{"formula": "ZrN", "sg": "Fm-3m", "case": "Br interstitial defect, Br takes a site of N and pushes that atom out, under 1 bar each of HBr and H2, if no compound forms", "xc": "PBEsol on rescaled r2SCAN geometries", "remark": "not checked against measurements; the small cell strains the interstitial, raising its energy", "base-10 logarithm of the solid solubility of bromine at 100 °C in atoms per matrix atom": -132.8, "base-10 logarithm of the solid solubility of bromine at 400 °C in atoms per matrix atom": -75.8, "base-10 logarithm of the solid solubility of bromine at 800 °C in atoms per matrix atom": -49.4}
{"formula": "wurtzite AlN", "case": "B-B pair (B_Al–B_Al), charge -1, spin 1/2, about C1 symmetry, nucleus: N with 1 B at 1.58 Å and 3 Al at 1.91 to 1.92 Å, 1.58 Å from the atom with the most spin", "xc": "DD-PBE0 on HSE06 geometries", "remark": "this charge is never the stable one", "a_iso(¹⁴N) [MHz]": 13.2, "¹⁴N anisotropic hyperfine constant b (A∥ = a + 2b) [MHz]": 2.03, "CQ(¹⁴N) [MHz]": 1.40, "net spin within the atom's Voronoi cell [electrons]": 0.046}
{"formula": "chlorinated α-Al2O3(0001), with 5.1 terminal Cl and 5.1 bridging OH per nm²", "case": "N atom (in C6H18N3Zr; bonded to 2 C and Zr; one of 2 alike) of the adsorbed product of the step O-H* + Zr(NMe2)4 → O-Zr(NMe2)3* + HNMe2, coverage 0.73 per nm²", "xc": "HSE06 ΔSCF on r2SCAN+rVV10 geometries", "remark": "not checked against measurements; the product may have lower forms", "core-level shift (CLS) of N 1s relative to N with 2 C and one Zr as bonded neighbours in the isolated Zr(NMe2)4 molecule [eV]": 2.07}
{"formula": "amorphous indium gallium zinc oxide with an atomic ratio of In:Ga:Zn = 1:1:2", "case": "O atom (bonded to 2 Ga and 1 Zn; 2.51 Å from the defect) at an O vacancy with one H 2.4 Å away (charge -1; as H on metal; the missing O was bonded to 1 In, 1 Ga and 2 Zn; the metals nearest to the vacant site are Zn at 1.5 Å, Zn at 1.6 Å, In at 2.0 Å, Ga at 3.0 Å and Ga at 3.6 Å)", "xc": "r²SCAN", "remark": "not checked against measurements; a learned potential made the glass; it may ionize in a larger cell; metals trap two of the electrons, and in HSE06 such forms are almost never as stable as charge +1; includes a lasting rearrangement of the glass; without the cell's charged background, about 0.2 eV higher per unit of positive charge; with the core hole its sign may differ", "initial-state ΔBE(O 1s) vs. the O mean in the defect-free film [eV]": -0.86, "change in the atom's initial-state O 1s binding energy on introducing the defect [eV]": -0.38}